First-principles data

Task: estimate the DFT (PBE) result for Fe5Si3 (P63/mcm) (+2% biaxial strain in the (0001) plane, other dimensions held).
Answer: mean nearest-neighbor separation 2.351 Å, shortest Fe–neighbor distance in the first coordination shell 2.340 Å and longest Fe–X distance (X = first-shell neighbor) 2.898 Å

Task: estimate the r2SCAN meta-GGA result for wurtzite GaP (+1.5% biaxial strain in (0001), no Poisson relaxation).
Answer: mean nearest-neighbor separation 2.381 Å, shortest Ga–neighbor distance in the first coordination shell 2.381 Å and longest Ga–X distance (X = first-shell neighbor) 2.385 Å

Task: estimate the DFT (PBE) result for TaMnRhAl (F-43m) (on the lattice of TaMnCoAl).
Answer: mean nearest-neighbor separation 2.572 Å and avg. NN distance at the Rh site (8 neighbors) 2.572 Å

Task: estimate the DFT (PBEsol) result for Hf2MoN4Zr (No. 156) (+2% biaxial strain in (0001), no Poisson relaxation).
Answer: mean nearest-neighbor separation 2.259 Å, shortest Mo–neighbor distance in the first coordination shell 2.228 Å and longest Mo–X distance (X = first-shell neighbor) 2.294 Å

Q: What does DFT (PBEsol) give for an isolated sheet of BrFN2Ti2 (both in-plane lattice constants changed by +1.5%)?
A: The mean nearest-neighbor separation is 2.104 Å, the thickness excluding van der Waals radii is 4.816 Å, the shortest N–neighbor distance in the first coordination shell is 1.985 Å and the longest N–X distance (X = first-shell neighbor) is 2.021 Å.

Task: estimate the DFT (PBEsol) result for GeO4Sn (No. 31) (uniaxial [100] strain of +4.5%, laterally clamped).
Answer: mean nearest-neighbor separation 1.960 Å, shortest Ge–neighbor distance in the first coordination shell 1.877 Å and longest Ge–X distance (X = first-shell neighbor) 2.026 Å

Q: What does DFT (PBEsol) give for CdZn4S5 (R3m) (+1.5% shear strain between [0001] and [1-100])?
A: The mean nearest-neighbor separation is 2.336 Å, the shortest Cd–neighbor distance in the first coordination shell is 2.467 Å and the longest Cd–X distance (X = first-shell neighbor) is 2.506 Å.

Task: estimate the r2SCAN meta-GGA result for O6Sr2TiZr (No. 225) (uniaxial [001] strain of -3%, laterally clamped).
Answer: mean nearest-neighbor separation 2.114 Å, shortest Ti–neighbor distance in the first coordination shell 1.891 Å and longest Ti–X distance (X = first-shell neighbor) 1.959 Å

Q: What does DFT (PBEsol) give for BaO3PdSr (No. 44) (using the BaSrCuO3 cell parameters)?
A: The mean nearest-neighbor separation is 2.174 Å and the avg. NN distance at the Pd site (4 neighbors) is 2.025 Å.

Q: What does DFT (PBE) give for HfSiO4 (I41/amd) (+1.12% shear strain between [100] and [001])?
A: The mean nearest-neighbor separation is 1.720 Å, the shortest Si–neighbor distance in the first coordination shell is 1.636 Å and the longest Si–X distance (X = first-shell neighbor) is 1.641 Å.

Task: estimate the DFT (PBE) result for L21 Fe2SnTi (+2.25% [001]/[110] shear strain).
Answer: mean nearest-neighbor separation 2.582 Å, shortest Fe–neighbor distance in the first coordination shell 2.579 Å and longest Fe–X distance (X = first-shell neighbor) 2.648 Å

Task: estimate the DFT (PBEsol) result for Fe6Ge2Si3Sn (No. 156) (uniaxial [0001] strain of +3.6%, laterally clamped).
Answer: mean nearest-neighbor separation 2.424 Å, shortest Fe–neighbor distance in the first coordination shell 2.396 Å and longest Fe–X distance (X = first-shell neighbor) 2.510 Å